Crystal  Symmetry  System  Theory  Remark  Result
double perovskite MoCaSr₂O₆  -  oxygen-site vacancy (VO), site 4e at 0.36 0.23 0.05  r2SCAN with HSE06 band edges  further charges may be stable  unpaired-electron count n_unp at a net charge of +2 0.00; unpaired-electron count n_unp at a net charge of +1 1
Al₀.₅Pd₀.₅F₃  R3̄c  chemically disordered alloy  r²SCAN  -  volume per atom 11.6 A^3/atom
SrSnTeO6  P312  O vacancy  r2SCAN with HSE06 band edges  further charges may be stable  unpaired-electron count n_unp at a net charge of +2 0.00; unpaired-electron count n_unp at a net charge of +1 1; unpaired-electron count n_unp at a net charge of 0 0.00
monoclinic Al₂CaO₄  P2₁/m  calcium antisite on the aluminum site (CaAl), site 2e at 0.35 0.25 0.87  r2SCAN with HSE06 band edges  further charges may be stable  0–0 transition energy for electron capture starting from charge state 0 5.28 eV; relaxation energy for electron capture in charge state 0 1.30 eV; average vibrational quantum for electron capture by a centre of charge 0 75 meV; HR factor S, lower limit (e⁻ capture, charge state 0) 17.2; classical ΔE_b for nonradiative electron capture at charge 0 3.05 eV; emission peak energy for radiative electron capture in charge state 0 3.98 eV
wurtzite ZnO  -  neutral oxygen-site vacancy (VO), charge state 0  RPA+ on HSE06's orbitals  this method missed its lab check  E_form vs. ½ O₂(g) 4.45 eV
orthorhombic CdGeAsP  I2₁2₁2₁  lithium dopant on a cadmium site (LiCd)  DD-RSH-CAM  -  E(0/-1) - E_VBM 0.02 eV; E_CBM - E(0/-1) 1.08 eV
CsNO3  P31  (10-10) surface, ending in O over O and O, from the bulk band edges  r²SCAN  -  IP 6.21 eV
(001) monoclinic Al₆Sr₁₃Si₈O surface  C2/m  a half layer of SrO termination above Si  r²SCAN  -  WF 2.94 eV
(101) tetragonal Ir₂YSi₂ surface  P4/nmm  2 Y termination above IrSi  r²SCAN  -  WF 2.64 eV
ZnSc2S4  Fd-3m  S on Zn's site, in the growth that favours it most  r2SCAN with HSE06 band edges  further charges may be stable  formation energy with the Fermi level at midgap 1.85 eV
thoreaulite (Ta₂SnO₆)  -  (110) surface, a half layer of O termination above Ta, 2 O, Sn, O, O and O, from the bulk band edges  r²SCAN  -  IP 5.79 eV
trigonal TaSe₂  P3̄m1  -  r2SCAN+rVV10  -  strain ε of the layer when freed from the bulk 0.2 %; bulk interlayer spacing 6.31 Å; shortest interlayer contact 3.64 Å
beta-Si₃N₄  -  vacancy–phosphorus complex (VN–PSi)  HSE06  P_Si–v_N can rearrange into a lower defect  metastable E(+2/+1) - E_VBM 2.00 eV; metastable E_CBM - E(+2/+1) 3.78 eV; metastable E(+1/0) - E_VBM 1.48 eV; metastable E_CBM - E(+1/0) 4.30 eV; metastable E(0/-1) - E_VBM 4.28 eV; metastable E_CBM - E(0/-1) 1.49 eV
CuGa(Te₀.₃₇₅S₀.₆₂₅)₂  I4̄2d  chemically disordered alloy  HSE06  -  calculated band-gap energy 1.50 eV
moganite (SiO2)  C2/c  interstitial Cu, in the growth that favours it most  r2SCAN with HSE06 band edges  further charges may be stable  formation energy at the VBM for charge state +2 -3.03 eV; formation energy at the VBM for charge state +1 -1.56 eV; formation energy at the VBM for charge state 0 4.69 eV; formation energy at the VBM for charge state -1 10.85 eV
Cu2CdGeTe2Se2  C2  Ge vacancy, in the growth that favours it most  r2SCAN+rVV10 with HSE06 band edges  further charges may be stable  formation energy with the Fermi level at midgap 2.86 eV